Calculations on Fe2Co3Ni3 in P-4m2 with SevenNet-0 (machine-learned potential) yield a single-crystal elastic constant C44 of 69.64 GPa. With DFT (LDA), we obtain for CoAgCu2 in #12 (biaxial ε∥ = +1%, (001) plane) a DOS near EF (about ±0.2 eV) of 1.000 states/eV per atom, a ⟨vF⟩ of 2.693 10⁵ m/s, a spin polarisation of the electronic states near the Fermi level of -65.18 % and a maximum spin magnetic moment on a single atom of 1.527 Bohr magnetons.